Calculated properties

We ran hybrid DFT (HSE06) on wurtzite AlP (P63mc) (+2% uniaxial strain along [11-20]) and found that its calculated minimum direct band gap is 3.026 eV. In the lab, unstrained AlP (F-43m) shows a smallest direct gap of 3.62 eV.
We ran rSCAN on trigonal SrCd2As2 (strontium cadmium arsenide) (P-3m1) and found that its calculated minimum direct band gap is 0.620 eV.